First-principles data

Calculations on Mn3Co4Ge6 in Cmm2 with r2SCAN+DMFT at 600 K with a fixed double counting yield a light transmittance τ_v (metal film, thickness 10 nm, DMFT) of 24 %, an E_g from paramagnetic DMFT optics of 0.0 eV, a ratio of DMFT to DFT optical spectral weight up to 0.5 eV of 115 %, an α(5000 nm) from DMFT of 25.0 per μm, a DMFT-calculated reflectivity R at λ = 5000 nm of 79 % and a DMFT solar absorptance of a flat surface of 45 %.
With PBEsol+U+V (U and V by linear response), we obtain for rhombohedral TaFeCa2O6 in R3 (element: Fe) an E_g (PBEsol+U+V) of 3.44 eV.
Calculations on defect chalcopyrite Ga2ZnTe4 in I-4 with r2SCAN+rVV10 yield a formation enthalpy of -0.4 eV per atom.
With r2SCAN meta-GGA, we obtain for monoclinic ZrHfO in P21/c a net magnetization of 0.0 μ_B/atom.
With r2SCAN meta-GGA, we obtain for Sr4ThRh4Ge4H5F in I-4m2 a largest atomic magnetic moment of 0.10 μB, a saturation magnetization of 0.02 T and a magnitude of the spin polarisation of the Fermi-level density of states of 6 %.
With HSE06 hybrid DFT, we obtain for monoclinic ordered SiTe0.5S1.5 in P21/c a calculated band gap E_g of 2.7 eV.
With r2SCAN meta-GGA, we obtain for cubic AlNiMnMg in F-43m a bulk modulus of 109 GPa.
With GGA-PBEsol, we obtain for Pt3Ag2CdH2 in P4/mmm a formation enthalpy of 0.0 eV per atom.
With G0W0 with the Bethe-Salpeter equation (from r2SCAN), we obtain for HfTiNb4O8N4 in P21 a calculated G0W0+BSE optical gap of 2.62 eV, a G0W0-BSE energy of the first direct exciton of 2.68 eV and a calculated exciton binding energy included in the optical gap of 0.22 eV.
Calculations on Li10Ca9La6Mg4Au16Te15 in P4/mmm (wavelength: 633, thickness: 10) with r2SCAN, from the optical spectrum yield an ω_p,intra of 3.28 eV.
With r2SCAN+rVV10, we obtain for LiBaN in P4/nmm a cell volume per atom of 20 Å³ per atom.
Calculations on tetragonal PdBa4P2 in I-42d with r2SCAN+rVV10 yield a ρ_calc of 5.21 g cm⁻³, a decomposition energy ΔE_d (compound minus competing phases) of 0 meV atom⁻¹ and an atomization energy per atom of 3.98 eV per atom.
With HSE06 hybrid DFT, we obtain for AlBPN in R3m a calculated smallest direct band-gap energy E_g,dir of 2.57 eV.
Calculations on TaFeAs in F-43m with r2SCAN meta-GGA yield a net magnetization of 0.0 μ_B/atom.
Calculations on rhombohedral Ag8CaNa3 in R3m with r2SCAN meta-GGA yield a G-modulus of 22 GPa and a Young's modulus of 57 GPa.
With r2SCAN+rVV10, we obtain for orthorhombic CdTlAsSe3 in Pmn21 (temperature: 300) a max. principal κ_L (300 K, BTE, r2SCAN) of 0.44 W/mK, an average lattice thermal conductivity κ_L at 300 K without isotope scattering (Boltzmann transport equation, r2SCAN) of 0.42 W/mK, a 4ph scattering rate Γ_4ph normalised by the total rate for heat-carrying modes at 300 K (BTE with r2SCAN force constants) of 15.5 %, a mean free path above which phonons carry half of the heat at 300 K (Boltzmann transport, r²SCAN) of 19.1 nm, a lattice thermal conductivity κ_a at 300 K from r2SCAN BTE calculations of 0.44 W/mK and a phonon thermal conductivity along b at 300 K from r²SCAN Boltzmann transport calculations of 0.37 W/mK.